Simulation summary

formula; method; remark; log10 of the upper limit to the high-pressure-limit rate constant (s⁻¹) at 200 °C; log10 of the upper limit to the high-pressure-limit rate constant (s⁻¹) at 300 °C; log10 of the upper limit to the high-pressure-limit rate constant (s⁻¹) at 400 °C
the gas-phase reaction PEt3 → PEt2 + Et; a collision-limit estimate on r2SCAN-D4//PBE0-D3(BJ); not checked against measurements; -9.0; -3.9; -0.3